Computed values

PBEsol gives tetragonal ZnPtTi2 [P4/mmm] a density ρ of 9.769 g cm⁻³, a mean distance to the closest neighbouring atom of 2.703 angstrom, a unit-cell edge length a of 3.212 angstrom, a lattice parameter c of 5.867 angstrom and an average Pt-site bond length (14 nearest neighbors) of 2.883 angstrom.

PBE gives tetragonal ordered Ta0.5Nb0.5Pt3 [P4/mmm] a density ρ of 18.78 g cm⁻³, a mean distance to the closest neighbouring atom of 2.818 angstrom, a unit-cell edge length a of 3.997 angstrom, a lattice parameter c of 7.997 angstrom and an average Pt-site bond length (12 nearest neighbors) of 2.826 angstrom.

PBEsol gives HgCr2S4 [Fd-3m] (-3% uniaxial strain along [110]) a density ρ of 5.526 g cm⁻³, a mean distance to the closest neighbouring atom of 2.389 angstrom, a minimum first-shell distance around S of 2.367 angstrom, a largest S–ligand distance in the first coordination shell of 2.489 angstrom and a mean transverse strain ε_trans of 1.013 %. Experiment gives unstrained HgCr2S4 (spinel, Fd-3m) a density of 5.32 g/cm³.

PBEsol predicts that tetragonal Zn4Mn3Mo [P4/mmm] has a density ρ of 8.185 g cm⁻³, a mean distance to the closest neighbouring atom of 2.554 angstrom, a unit-cell edge length a of 6.193 angstrom, a lattice parameter c of 2.763 angstrom and an average Mo-site bond length (8 nearest neighbors) of 2.660 angstrom.

PBE+D3(BJ) gives rhombohedral YLiF2I2 [R3m] a density ρ of 4.271 g cm⁻³, a mean distance to the closest neighbouring atom of 2.460 angstrom, a unit-cell edge length a of 4.125 angstrom and an average Li-site bond length (6 nearest neighbors) of 2.830 angstrom.

PBEsol gives TiPdZn2 [Fm-3m] (+2.4% uniaxial strain along [110]) a density ρ of 8.341 g cm⁻³, a mean distance to the closest neighbouring atom of 2.630 angstrom, a minimum first-shell distance around Zn of 2.629 angstrom, a largest Zn–ligand distance in the first coordination shell of 2.656 angstrom and a mean transverse strain ε_trans of -0.794 %.

r2SCAN predicts that tetragonal ZnGeTe2 [P4/mmm] has a density ρ of 6.564 g cm⁻³, a mean distance to the closest neighbouring atom of 2.913 angstrom, a unit-cell edge length a of 4.132 angstrom, a lattice parameter c of 5.825 angstrom and an average Ge-site bond length (6 nearest neighbors) of 2.919 angstrom.

PBEsol predicts that tetragonal ordered SrZr0.5Ti0.5O3 [I4/m] has a density ρ of 5.351 g cm⁻³, a mean distance to the closest neighbouring atom of 2.100 angstrom, a unit-cell edge length a of 5.615 angstrom, a lattice parameter c of 8.078 angstrom and a minimum distance from Ti to any other atom of 1.962 angstrom.